PBEsol predicts that an iron-for-silicon substitution in monoclinic ordered MgGe$_{0.5}$Si$_{0.5}$N$_{2}$ (#4) (1 in 4) has a net spin moment of the cell of 4 μB and a largest spin moment on one atom of 2.973 μB.

PET-OMAD-S+D3(BJ) (machine-learned potential) predicts that monoclinic ordered BiSbSe$_{1.5}$Te$_{1.5}$ (#8) has a lowest optical phonon at the zone centre (negative if imaginary) of 40.27 cm⁻¹.

GFN1-xTB (tight binding) gives Si4C3Sn (Cm) a calculated band gap of 0.00 eV.

PBEsol gives orthorhombic ScZrGa$_{2}$ intermetallic (#47) a calculated band gap of 0.00 eV.